Calculated properties

formula, symmetry, functional, result
Na2PbPuCl8, P2/m, r2SCAN+rVV10, hole effective density of states (Nv) at 300 K 1.6e+20 cm⁻³; energy separation to the next valence band of the same spin 0.63 eV; splitting between the highest spin-up and highest spin-down valence states 0.01 eV
La3SbAsN, P21/m, r2SCAN+rVV10, principal EFG component V_zz at the Sb site 11.2 ×10²¹ V/m²; Sb quadrupolar asymmetry parameter η_Q 0.15; size of the Sb NMR quadrupolar coupling C_Q 148 MHz; highest Sb NQR frequency 44.1 MHz; principal EFG component V_zz at the As site 1.87 ×10²¹ V/m²; As quadrupolar asymmetry parameter η_Q 0.50
SrMgAgAu, R3m, r²SCAN, ⟨V_Bader⟩(Sr) 21.4 Å^3; ⟨V_Bader⟩(Mg) 8.7 Å^3; ⟨V_Bader⟩(Ag) 33.2 Å^3; ⟨V_Bader⟩(Au) 38.4 Å^3
C11H13N5, C2/c, r2SCAN+rVV10, ⟨V_Bader⟩(C) 8.1 Å^3; ⟨V_Bader⟩(H) 5.4 Å^3; ⟨V_Bader⟩(N) 14.3 Å^3
Fr2KMo3F12, R-3m, r2SCAN+U, atomic volume 19 Å^3/atom
YMg14Sn, Amm2, r²SCAN, partial DOS of Y 4d states at E_F per eV and Y atom 1.15; partial DOS of Sn 5s states at E_F per eV and Sn atom 0.042; partial DOS of Sn 5p states at E_F per eV and Sn atom 0.33
Rb4CePu3S8, R-3m, r2SCAN+rVV10, "4p orbital population per Rb atom (occupied states) 6.0; rubidium 4p band centre (filled states only, valence band top at zero) -11.91 eV; 5d orbital population per Ce atom (occupied states) 1.7; 4f orbital population per Ce atom (occupied states) 1.2; cerium 4f band centre (filled states only, valence band top at zero) -0.31 eV; 6d orbital population per Pu atom (occupied states) 2.0"
Zr6CO, P-31c, r²SCAN, principal EFG component V_zz at the O site -0.06 ×10²¹ V/m²; O quadrupolar asymmetry parameter η_Q 0.00; size of the O NMR quadrupolar coupling C_Q 0.037 MHz; highest O NQR frequency 0.011 MHz
Sr2Pt4Ge3Sb, P-4m2, r²SCAN, worst-axis ρ_0λ 68.4 ×10⁻¹⁶ Ω m²
Na2Ni2RuO6, C2/m, r²SCAN, mean Ni spin magnetic moment including the spin polarization it induces 1.34 μB; mean Ru spin magnetic moment including the spin polarization it induces 2.68 μB
Hf6PdBi2, P-62m, r²SCAN, interband ε_2 at 0.5 eV 27; interband ε_2 at 0.75 eV 28; interband ε_2 at 1 eV 27; interband ε_2 at 1.25 eV 30; interband ε_2 at 1.5 eV 32; interband ε_2 at 2 eV 20
Sr2Zn4InSi3, P-4m2, r²SCAN, ε′(633 nm) 9.8; imaginary part of the dielectric function at 633 nm 20
indium nitrate, Cc, r²SCAN, elastic constant C46 -7.9 GPa
Sc3Co2Sn4, C2/m, r²SCAN, g(E_F) 0.46 per eV per atom
Mg5Ni6Si, Immm, r²SCAN, principal EFG component V_zz at the Si site -1.11 ×10²¹ V/m²; Si quadrupolar asymmetry parameter η_Q 0.86
sodium tetratellurite, P-1, r²SCAN, elastic constant C44 13.2 GPa; elastic constant C55 22.2 GPa; elastic constant C66 11.8 GPa; elastic constant C14 -3.0 GPa; elastic constant C15 5.5 GPa; elastic constant C16 -2.2 GPa